Computed values

| Formula | Symmetry | System | expt. | Method | Remark | Result |
|---|---|---|---|---|---|---|
| CsCdVCl6 | P312 | neutral Xe interstitial, 27-atom cell | - | r2SCAN+D3(BJ) | - | net spin moment of the cell 6 μB; largest spin moment on one atom 1.812 μB |
| ZnSiP2 | C2, #5 | - | ZnSiP2 (I-42d): Debye temperature = 445.2 K (calorimetric, extrapolated to 0 K) | MACE-MPA-0 (machine-learned potential) | - | elastic constant C44 54.59 GPa; Poisson's ratio (Hill average) 0.304; longitudinal speed of sound in a polycrystal 6.540 km/s; transverse speed of sound in a polycrystal 3.472 km/s; elastic Debye temperature 428.5 K |
| Ir5CuAl4 | P4/mmm | - | - | DFT (r2SCAN) | - | density of states within about 0.2 eV of the Fermi level 0.240 states/eV per atom |
| TiMo2S3Se3 | Cm, #8 | two-dimensional crystal, 2-layer | - | r2SCAN+D3(BJ) | doubtful | ionization potential 5.97 eV |
| Nb2W5C7 | P-6m2, #187 | substitutional B on the C site (BC) (site 2 of 4), dopant: B, 14.3% | - | EV93 | - | density of states within about 0.4 eV of the Fermi level 0.425 states/eV per atom |
| D019 Ni3In | - | substitutional Ti on the In site (TiIn), 1/6 substitution | - | BEEF-vdW | doubtful: it includes the strain energy of another functional's geometry | substitution energy -1.33 eV |
| Sr2RhGa6 | - | (10-10) surface slab, ~10 Å thick, indexed on the ordered crystal's axes, outermost Ga replaced by Sn | - | DFT-PBEsol | - | mean distance to the nearest neighbour 2.701 Å; height between the outermost atoms 9.097 Å; distance from a replaced site to the nearest atom of the rest of the film 2.756 Å |
| YScSb2 | - | (001) surface slab, approx. thickness: 8 Å, orientation: {110} (parent cubic basis), substitution: P for outermost Sb | - | DFT (r2SCAN) | - | ionization potential 3.63 eV |
| Ta3B2 | P4/mbm, #127 | - | - | DFT-PBEsol | - | density of states within about 0.4 eV of the Fermi level 0.288 states/eV per atom |
| Ti3Pt2Ni | P21/m | - | - | DFT-PBEsol | - | formation energy -0.76 eV/atom |
| Sr4Mg3Zn2 | - | (110) surface slab, ~8 Å thick, indexed on the ordered crystal's axes, outermost Zn replaced by In | - | hybrid DFT (HSE06) | - | density of states within about 0.2 eV of the Fermi level 0.730 states/eV per atom |
| (110) LiMnF4 surface | P21/c, #14 | film 8.5 angstroms in thickness | - | DFT (r2SCAN) | - | largest spin moment on one atom 3.445 μB |
| (10-11) OsTlO3 surface | R-3, #148 | film 9.0 angstroms in thickness | - | DFT-PBEsol | - | calculated band gap 0.24 eV |
| SrCaAg2O4 | P-1, #2 | - | - | DFT (LDA) | - | electron effective mass 0.33 m_e |
| (110) Ca2Ni3O8 surface | C2/m, #12 | film 15.0 angstroms in thickness | - | r2SCAN+rVV10 | - | electron affinity 4.90 eV |
| HfZrCN | P3m1, #156 | neutral Zr antisite on the Hf site (ZrHf) (site 1 of 3), 36-atom supercell, referenced to the pure elements | - | r2SCAN+SOC | doubtful: it includes the strain energy of another functional's geometry | formation energy 0.03 eV |